ordered Sn0.5Ge0.5 [P6_3mc] by DFT (LDA) -> density 5.731 g/cm³, mean distance to the nearest neighbour 2.618 Å, lattice constant a 4.269 Å, lattice constant c 7.025 Å, shortest distance from Sn to another atom 2.618 Å